Computed values

r2SCAN+U shifted to the HSE06 gap run on apatite-type Ba5Mn3O12F finished: static refractive index n(0) = 1.89, electronic dielectric constant = 3.57, 589 nm refractive index = 1.94, long-wavelength birefringence = 0.004, birefringence (λ = 589 nm) = 0.007, Abbe number V_d = 23